{"compound": "amorphous In-Ga-Zn-O (In:Ga:Zn = 1:1:2)", "system": "Zn atom (bonded to 4 O and 1 H; to 4 O without the defect; 1.74 Å from the defect) at an O vacancy holding two H (charge +2; as one H on metal and a hydroxyl; the missing O was bonded to 1 In, 1 Ga and 2 Zn; nearest metals Zn at 2.0 Å, Zn at 2.0 Å, In at 2.2 Å, Ga at 2.4 Å and Zn at 3.4 Å)", "method": "HSE06 on r²SCAN geometries", "remark": "such values missed their lab check; a learned potential made the glass", "quadrupole coupling C_Q of ⁶⁷Zn [MHz]": 9.8}
{"compound": "a-InGaZnO4", "system": "reaction Zn-O + H2 → Zn-H + H-O of one molecule with one Zn-O bond, at one 2.05 Å bond picked as typical, with the attacked Zn bonded to 5 O, and the leaving O to 2 In and 2 Zn at angles of 94°, 101° and 118° to the bond", "method": "r²SCAN+rVV10", "remark": "a learned potential made the glass; other bonds change too; reducing the cations instead may be far more favourable", "zero-point correction to the reaction energy (from the free gas and the empty glass) [eV]": 0.20}
{"compound": "Hf(CH3)* → Hf* + CH3* step on a HfSi(210) surface (b < c < a) terminated by Si", "method": "optB88-vdW//rev-vdW-DF2", "remark": "the same calculation in rev-vdW-DF2 missed its lab check", "activation barrier from the adsorbed reactant [eV]": 1.37}
{"compound": "Hf(HN(CH3)2)(N(CH3)2)2Cp(NH) adsorbed on Hf/N-terminated HfN(100)", "method": "rev-vdW-DF2", "remark": "some starts fell apart, so it may be short-lived", "shortest bond from adsorbate Hf to surface N [Å]": 2.19, "shortest bond from adsorbate Hf to surface Hf [Å]": 3.13, "shortest bond from adsorbate N to surface Hf [Å]": 2.10, "shortest bond from adsorbate C to surface Hf [Å]": 2.66, "longest Hf-N bond length within the adsorbate [Å]": 2.61, "longest C-N bond length within the adsorbate [Å]": 1.48}
{"compound": "reaction of the F⁻ anion with Sn(OH)–OSnOH (model compound for SnO) that cleaves the Sn–O linkage in water", "system": "3 further explicit waters, etchant at 1 mol/L, a path on which the metal first binds the new group", "method": "ωB97M-V/SMD//B3LYP-D4", "remark": "this method missed its lab check; the metal has fewer neighbors than in many solids, so may react far more easily than its film; the metal may hold too few waters; ωB97M-V's barriers on metals are below measured ones; forms with a further bridge, which can be much lower, were left out", "Gibbs energy barrier at 25 °C (largest rise from the reactants or any minimum reached first) [kJ/mol]": 30.2, "log10 of the Eyring rate per bond in s⁻¹ (25 °C, 1 mol/L of etchant)": 7.5}
{"compound": "the gas-phase dissociative ionization e⁻ + Nb(SiMe3)F4 → Nb(SiMe3)F3⁺ (rearranged) + F + 2 e⁻", "method": "PBE0-D3(BJ)//ωB97X-D3(BJ)", "remark": "not checked against measurements; a ground state's spin is unsure", "thermochemical threshold energy at 0 K [eV]": 12.33}
{"compound": "O vacancy with added H and Cl near the interface of SiO2 on Si0.75Ge0.25(001) strained to Si", "system": "0.3 Å into the Si0.75Ge0.25 from interface 1", "method": "r2SCAN", "remark": "one site in one model; this method missed its lab check", "Si-H bond length (charge state 0) [Å]": 1.506, "harmonic Si-H stretch wavenumber (charge state 0) [cm-1]": 2036, "anharmonic Si-H stretch wavenumber (charge state 0) [cm-1]": 1957, "harmonic Si-D stretch wavenumber (charge state 0) [cm-1]": 1465, "anharmonic Si-D stretch wavenumber (charge state 0) [cm-1]": 1423}
{"compound": "moly disilicide", "space_group": "#139", "system": "oxygen interstitial migration, at the highest saddle for diffusion in three dimensions, O next to 2 Si", "method": "r2SCAN", "shortest O-Si distance [Å]": 1.63, "distance of O from the nearest ideal Si site [Å]": 1.31, "length of O's hop [Å]": 1.22}